Q: What does HSEsol give for a neutral Ti monovacancy (14-fold site) in hexagonal Ga2CoTi6 [P-62m, No. 189] (27-atom cell)?
A: The DOS near EF (about ±0.4 eV) is 0.738 states/eV per atom.

Q: What does r²SCAN+rVV10 give for cubic RhNb3 [Pm-3n, No. 223]?
A: The DOS near EF (about ±0.4 eV) is 0.818 states/eV per atom.